DFT results

Task: estimate the HSE06 ΔSCF on r2SCAN geometries result for a Zn atom (neighbours O at 1.84, 1.88 and 1.89 Å; nearest metal Zn at 2.94 Å; 2.34 Å from the defect) at an O vacancy (charge +2; the missing O was bonded to 1 In and 3 Zn; nearest metals Zn at 2.2 Å, In at 2.3 Å, Zn at 2.3 Å, Zn at 2.9 Å and Zn at 3.7 Å) in amorphous indium gallium zinc oxide with an atomic ratio of In:Ga:Zn = 5:1:6 (remark: not checked against measurements; a learned potential made the glass; includes a lasting rearrangement of the glass; without the cell's charged background, about 0.2 eV higher per unit of positive charge).
Answer: ΔBE(Zn 2p) relative to the Zn mean in the defect-free film 1.01 eV

Q: What does harmonic transition-state theory on optB88-vdW//rev-vdW-DF2 give for H transfer from adsorbed H2O to adsorbed acac, giving Hacac* + OH*, on Ir(100) (Hacac: acetylacetone (enol), acac: acetylacetonate) (remark: the same calculation in rev-vdW-DF2 missed its lab check on barriers)?
A: The log10(kf/s⁻¹) at 200 °C, per site at unit coverages is 5.9, the log10(kf/s⁻¹) at 300 °C, per site at unit coverages is 6.8, the log10(kf/s⁻¹) at 400 °C, per site at unit coverages is 7.4 and the base-10 logarithm of the per-site reverse rate constant in s⁻¹ at 300 °C and unit coverages is 6.2.

Q: What does r2SCAN meta-GGA give for a single interstitial Al atom in a-HfAl2O5 (charge +3, mean over cells' lowest sites) (remark: a learned potential made the glass)?
A: The net Bader charge of Al is 2.58 e and the N↑ − N↓ is 0.0 Bohr magnetons.

Task: estimate the r2SCAN meta-GGA result for the 12 O atoms (those within 4 Å of the defect) at an O vacancy (charge +2; the missing O was bonded to 2 In, 1 Ga and 1 Zn; nearest metals In at 2.4 Å, In at 2.5 Å, Ga at 2.6 Å, Zn at 2.9 Å and Zn at 3.0 Å) in amorphous indium gallium zinc oxide with an atomic ratio of In:Ga:Zn = 3:2:1 (remark: not checked against measurements; a learned potential made the glass; without the cell's charged background, about 0.2 eV higher per unit of positive charge).
Answer: average initial-state O 1s BE shift vs. the same atoms in the defect-free cell 0.09 eV

Task: estimate the rev-vdW-DF2 result for O2 adsorbed on bare Ni(100) (coverage 1.04 per nm², intact) (remark: the same calculation in r2SCAN+rVV10 missed its lab check; at best metastable, as a reacted form is lower in r2SCAN+rVV10).
Answer: E_ads (negative for stable adsorption) -1.05 eV

Q: What does r2SCAN+rVV10 give for the etch step COF2(g) → COF (on 1 Cu and 1 O) + F (on 2 Cu), with the surface's Cu-Cu formed, and Cu-Cu, Cu-Cu, Cu-O and Cu-O parted (COF2 breaking its C-F bond) on clean (111) surface of Cu2O (1.24 nm² cell) (remark: the reference surface relaxed to a lower form; the saddle covers only a later part of the step; the surface is metastable, as it has a lower form)?
A: The ΔZPE of the transition state relative to the separated reactants is 0.01 eV.

Task: estimate the r2SCAN meta-GGA result for an O atom (bonded to 2 Ga and 1 Zn at 1.79 to 1.96 Å) in amorphous oxide of Ga and Zn in the atomic ratio 2:1 (defect-free, quenched sample 3) (remark: such values missed their lab check; a learned potential made the glass; the sign means little, as η is near 1).
Answer: ¹⁷O quadrupole coupling constant (C_Q) 4.39 MHz and electric-field-gradient (EFG) asymmetry η 0.99

Q: What does LAK on r2SCAN geometries give for a Ga atom (bonded to 4 O; 3.34 Å from the defect) (the higher in coupling of 2 such) at an O vacancy (charge +2; the missing O was bonded to 2 In and 1 Ga; nearest metals In at 2.3 Å, In at 2.3 Å, Ga at 3.2 Å, Ga at 3.3 Å and Ga at 3.3 Å) in amorphous In-Ga-Zn oxide (In:Ga:Zn = 1:1:2) (remark: such values missed their lab check; a learned potential made the glass; includes a lasting rearrangement of the glass)?
A: The ⁷¹Ga NMR quadrupolar coupling parameter C_Q is 12.9 MHz.

Q: What does rev-vdW-DF2 give for the surface reaction Rh(CH2CHCH2)(CO)2(ads) → Rh(CO)2(ads) + CH2CHCH2(ads) on Rh(211) at an initial CH2CHCH2 coverage of 1.9 nm⁻² (1.07 nm² cell) (remark: this method missed its lab check on clean surfaces' barriers; the layer rearranges into a higher form than its reference, and a lower one may exist)?
A: The activation energy from the adsorbed reactant is 0.08 eV and the ETS − E(gas-phase reactant) is -3.47 eV.

Q: What does ωB97M-V//ωB97X-D3(BJ) give for the gas-phase dissociation NbF5(NMe3)⁻ → NbF4(NMe3)⁻ + F (remark: not checked against measurements)?
A: The E_diss at 0 K is 6.12 eV.

Q: What does r2SCAN+rVV10//rev-vdW-DF2 give for atomic O on mixed-terminated (Al/Co) CoAl(110) precovered with 6.6 AlCl species per nm² (0.91 nm² cell) (remark: the same calculation in rev-vdW-DF2 missed its lab check on clean surfaces; the slab's lower magnetic state isn't used)?
A: The formation energy (reference species: H2O(g), H2(g)) is -0.72 eV and the adsorption energy relative to that on the clean surface (positive = destabilized) is 0.11 eV.

Task: estimate the RPBE//rev-vdW-DF2 result for H transfer to the surface (SiHCl3* → SiCl3* + H*) on the Si-terminated TaSi2(10-12) slab with a preadsorbed I layer of 6.5 atoms nm⁻² (1.53 nm² cell) (remark: the barrier may be too high, as the path starts above the reactants' lowest state; the surface itself rearranges; the layer rearranges into a higher form than its reference, and a lower one may exist; the search may have missed a lower arrangement of the layer).
Answer: ETS − E(gas-phase reactant) 4.45 eV

Task: estimate the r2SCAN molecular dynamics result for a recoiling O atom in HfO2 (monoclinic baddeleyite structure, axes a < b < c, β = 99°, bonded to 3 Hf, 192-atom cell at 0 K, kicked about 3° off [001], 69° from pointing at a bonded neighbour, on a line that passes 1.0 Å from the O atom 2.6 Å ahead) (remark: this method missed its lab check in oxides; may be off, as a trajectory didn't conserve energy well; from the kinematics of one head-on collision with a free atom).
Answer: minimum xenon ion kinetic energy to reach the recoil threshold for any stable defect 61.2 eV and E_min of electrons to transfer Ed (any surviving defect) 151 keV

Q: What does DD-RSH-CAM give for W(Mg) in orthorhombic ZnMgO2 [Pmc21] (an ordered alloy) (remark: spin-orbit coupling matters here, and is left out; less sure for a partly filled d or f shell; the host's gap may be too wide)?
A: The trap level Et − Ev (1+/0) is 5.67 eV and the trap depth Ec − Et (1+/0) is 0.07 eV.

Task: estimate the r2SCAN meta-GGA result for MgZnO2 (Pmc21) with 12.5% of the Mg sites occupied by Ga (2.6×10²¹ cm⁻³) (ordered alloy, periodic array of neutral dopants, at the undoped r2SCAN lattice, no spin-orbit coupling) (remark: the same calculation in HSE06 missed its lab check).
Answer: Moss–Burstein shift from rigid-band filling of the pure host to the same electron concentration 1.588 eV, rigid-band electron optical effective mass of the undoped host at equal carrier density 0.601 m₀ and unscreened plasma energy of the undoped host in the rigid-band approximation at the same electron concentration 2.46 eV

Task: estimate the HSE06 hybrid DFT result for Mo(i) in rhombohedral barium titanate [R3m] (remark: a lower state may be missing; less sure for a partly filled d or f shell; the host's gap is unsure; this method missed its lab check).
Answer: trap level Et − Ev (2+/1+) 3.16 eV, trap depth Ec − Et (2+/1+) 1.00 eV, trap level Et − Ev (1+/1-) 3.70 eV and trap depth Ec − Et (1+/1-) 0.46 eV